HSE run on InGa2AlAs4 (I-42m), Ge substituting for Ga, 1 in 10 finished: computed largest eigenvalue gap in the neighborhood of the Fermi level = 1.020 eV, computed HOMO-LUMO energy gap ΔE_HL = 0.000 eV
LDA run on Hf3ZrS7Te (P3m1), zirconium-site tantalum, site fraction 1/4 finished: DOS within ~0.4 eV of E_F = 0.202 states/eV per atom